DFT results

Formula	System	Theory	Remark	Energy relative to the mean of the two neighbouring charge states (positive if this form is never stable) [eV]
amorphous In-Ga-Zn-O (In:Ga:Zn = 1:2:1)	O vacancy (charge +1; the missing O was bonded to 3 In; nearest metals In at 2.0 Å, In at 2.2 Å, In at 2.8 Å, Ga at 3.3 Å and Ga at 3.9 Å)	DFT-HSE06	not checked against measurements; a learned potential made the glass	0.02
amorphous InGaZnO4	O vacancy (charge +1; the missing O was bonded to 2 In, 1 Ga and 1 Zn; nearest metals In at 2.1 Å, In at 2.2 Å, Ga at 2.4 Å, Zn at 2.5 Å and In at 3.2 Å)	DFT-HSE06	not checked against measurements; a learned potential made the glass	0.47